{"compound": "bare TiN(100)", "system": "reaction EtSH → SEt* + H* (by S-H scission, on the surface's metal atoms; EtSH = ethanethiol), 1.16 nm² cell", "method": "r2SCAN+rVV10", "remark": "a structure isn't fully relaxed", "transition-state Bader charge of the reacting S atom [e]": -0.32, "transition-state Bader charge of the reacting H atom [e]": -0.21}
{"compound": "a-Al2O3 (7.2 OH/nm²)", "system": "reaction [C8H17S]* + Mo(CO)6 → [C8H17S]Mo(CO)5* + CO at a full inhibitor layer of 1-octanethiol (bound by OctSH + OH* → C8H17S* + H2O; 4.5 per nm²), less one molecule per cell,, in-plane cell area 1.11 nm²", "method": "r2SCAN+rVV10", "remark": "an unconfirmed saddle; one patch of a glass that a learned potential made; the slab has a lower form", "transition-state Bader charge of the reacting S atom [e]": -0.68, "transition-state Bader charge of the reacting Mo atom [e]": 1.47, "transition-state Bader charge of the reacting C atom [e]": 1.04}
{"compound": "clean Ru(0001)", "system": "reaction C6H13S* + H2 → HexSH + H* at a full inhibitor layer of hexanethiol (bound by HexSH → C6H13S* + ½ H2; 5.7 per nm²), in-plane cell area 1.57 nm²", "method": "r2SCAN+rVV10", "transition-state Bader charge of the reacting S atom [e]": -0.27}
{"compound": "clean Cu(111)", "system": "reaction C6H13S* + H2 → HexSH + H* at a full inhibitor layer of hexanethiol (bound by HexSH → C6H13S* + ½ H2; 6.1 per nm²), in-plane cell area 1.48 nm²", "method": "r2SCAN+rVV10", "transition-state Bader charge of the reacting S atom [e]": -0.34}
{"compound": "clean Co(0001)", "system": "reaction C4H9S* → C4H8 + SH* at a full inhibitor layer of butanethiol (bound by BuSH → C4H9S* + ½ H2; 6.1 per nm²), in-plane cell area 1.47 nm²", "method": "r2SCAN+rVV10", "transition-state Bader charge of the reacting S atom [e]": -0.71, "transition-state Bader charge of the reacting H atom [e]": 0.18}
{"compound": "a-HfO2 (6.7 OH/nm²)", "system": "reaction [C4H9S]* + HfCp2Me2 → Me* + [C4H9S]Hf(C5H5)2Me (HfCp2Me2 = bis(cyclopentadienyl)dimethylhafnium) at a full inhibitor layer of butanethiol (bound by BuSH + OH* → C4H9S* + H2O; 3.3 per nm²), in-plane cell area 1.19 nm²", "method": "r2SCAN+rVV10", "remark": "an unconfirmed saddle; one patch of a glass that a learned potential made", "transition-state Bader charge of the reacting S atom [e]": -0.64, "transition-state Bader charge of the reacting C atom [e]": -0.60}
{"compound": "clean CoSi2(111) whose top three atomic planes are Si, Co and Si, in that order", "system": "reaction BuSH → SBu* + H* (by S-H scission; BuSH = butanethiol), in-plane cell area 1.10 nm²", "method": "r2SCAN+rVV10", "transition-state Bader charge of the reacting S atom [e]": -0.40, "transition-state Bader charge of the reacting H atom [e]": 0.07}